crystal, space group, method, lattice constant a [Å], lattice constant c [Å], density [g/cm³], mean distance to the nearest neighbour [Å], shortest distance from Te to its first shell of neighbours [Å], longest distance from Te to its first shell of neighbours [Å]
Sn2Sb2Te5, R3m, r2SCAN+rVV10, 4.339, 54.84, 6.234, 3.014, 2.965, 3.368